Calculated properties

Task: estimate the r²SCAN+rVV10//rev-vdW-DF2 result for MoO2Br2/MoSi2(110) (tetragonal phase, Mo/Si-terminated) (remark: the same calculation in rev-vdW-DF2 missed its lab check).
Answer: adsorption energy (negative values indicate binding) -4.21 eV and ΔE_f [Mo(s), HBr(g), H2O(g), H2(g) reference] -4.67 eV

Q: What does ωB97M-V//r²SCAN+rVV10 give for InMe3 adsorbed on bare Si(111), with adatoms and rest atoms (2×2) (molecularly adsorbed at 0.65 per nm²) (remark: the same calculation in r2SCAN+rVV10 missed its lab check; at best metastable, as a reacted form is lower in r2SCAN+rVV10)?
A: The E_ads (negative for stable adsorption) is -1.16 eV.

Q: What does rev-vdW-DF2 give for RuCl4 adsorbed on Ru(0001) precovered with 7.9 CO per nm² (1.02 nm² cell) (remark: this method missed its lab check on clean surfaces)?
A: The adsorption energy (negative values indicate binding) is -4.24 eV.

Q: What does rev-vdW-DF2 give for Ta(110) with adsorbed SiHCl3 and no other surface species or termination layer (molecularly adsorbed at 0.81 per nm²) (remark: the same calculation in r2SCAN+rVV10 missed its lab check; at best metastable, as a reacted form is lower in r2SCAN+rVV10)?
A: The E_ads (negative for stable adsorption) is -0.38 eV.

Q: What does HSE06-D3//r²SCAN+rVV10 give for BCl3 on non-hydrogen-terminated diamond(100)(2×1) with symmetric dimer rows (molecularly adsorbed at 0.99 per nm²) (remark: the same calculation in r2SCAN+rVV10 missed its lab check; at best metastable, as a reacted form is lower in r2SCAN+rVV10)?
A: The E_ads (negative for stable adsorption) is -0.41 eV.

Q: What does RPBE//rev-vdW-DF2 give for N2 adsorbed on Mo(110) with a precoverage of 3.6 PF3 nm⁻² (slab area 1.12 × 10⁻¹⁴ cm² per cell) (remark: the same calculation in rev-vdW-DF2 missed its lab check on clean surfaces)?
A: The adsorption energy (negative values indicate binding) is -0.82 eV and the adsorption energy relative to that on the clean surface (positive = destabilized) is -0.04 eV.

Task: estimate the RPBE//rev-vdW-DF2 result for atomic Cl adsorbed on Si-terminated TaSi2(10-12) precovered with 3.9 N(CH3)2 per nm² (1.53 nm² cell) (remark: the same calculation in rev-vdW-DF2 missed its lab check on clean surfaces).
Answer: adsorption energy (negative values indicate binding) -2.68 eV and adsorption energy relative to that on the clean surface (positive = destabilized) 0.42 eV

Q: What does r²SCAN+rVV10 give for TaCl5 adsorbed on bare θ-TaN(0001), ending in Ta (coverage 1.12 per nm², intact) (remark: this method missed its lab check; partly dissociated, with a bond stretched by over 18%; the surface is metastable, as it has a lower form; at best metastable, as a reacted form is lower in r2SCAN+rVV10)?
A: The E_ads (negative for stable adsorption) is -5.27 eV.